First-principles data

| crystal | space group | case | method | remark | highest Γ-point phonon frequency [cm-1] |
|---|---|---|---|---|---|
| InAl2Sb3 | P3m1, trigonal | +0.5% [1-100] uniaxial strain | PET-OMAD-S (machine-learned potential) | without LO-TO splitting | 316 |
| B2 CoGa | - | -4.5% biaxial strain parallel to (001) | DFT-PBEsol | doubtful: differences from other cells or methods may come from unequal k-meshes, smearings or other settings; without LO-TO splitting | 267 |
| InAlSb2 | P-4m2, tetragonal | +2.4% [001] uniaxial strain | PBE+D4 | without LO-TO splitting | 312 |
| YNbSi2 | Pmn2_1, orthorhombic | - | PET-MAD-S 1.6 (machine-learned potential) | without LO-TO splitting | 388 |
| InAlO3 | R3c, rhombohedral | - | DFT-PBE | without LO-TO splitting | 656 |
| AgCuHgI4 | P222, orthorhombic | +2.4% biaxial (100) strain at constant perpendicular cell length | DFT-PBE | without LO-TO splitting | 122 |
| ZrSSe | - | nanosheet | PW91 | without LO-TO splitting | 313 |
| cubic perovskite AgMgF3 | Pm-3m | - | DFT (LDA) | without LO-TO splitting | 597 |
| Si3Sn | P-4m2, tetragonal | +0.8% biaxial strain parallel to (001) | MACE-MPA-0 (machine-learned potential) | without LO-TO splitting | 392 |
| ScGa3O6 | P-3m1, trigonal | - | MACE-MPA-0 (machine-learned potential) | without LO-TO splitting | 653 |
| TaNbS5 | Pmn2_1, orthorhombic | - | MACE-MPA-0+D3(BJ) (machine-learned potential) | doubtful: it relaxed to a cell whose proportions differ from the given one's by over 8%; without LO-TO splitting | 517 |
| ScSbSe2Te | R3m, rhombohedral | - | r2SCAN+rVV10 | without LO-TO splitting | 260 |
| ScIn3N4 | P-43m, cubic | - | DFT-PBEsol | without LO-TO splitting | 610 |
| YGaAlN3 | P3m1 | - | PET-MAD-S 1.6+D3(BJ) (machine-learned potential) | without LO-TO splitting | 716 |
| CaBaH4 | P-6m2, hexagonal | - | PET-MAD-S 1.6 (machine-learned potential) | without LO-TO splitting | 1203 |
| Ta4VN5 | I4/m, tetragonal | - | SevenNet-l3i5 (machine-learned potential) | without LO-TO splitting | 592 |